DFT results

Crystal; Symmetry; System; Theory; Remark; Strain derivative of the defect formation energy, dE_f/dε, for biaxial tension in the (001) plane, q = +1, E_F at the VBM [meV/%]; Linear coefficient of E_f(ε) for uniaxial stress in the [100] direction, ε > 0 in tension, charge state +1, ε_F at the VBM [meV/%]
Si2N2O; Cmc21; Al on Si's site next to Al on Si's site, in its lowest form at each charge; DD-r2SCAN; "the supercell may bias an open shell's anisotropy; not checked against measurements"; -136; -66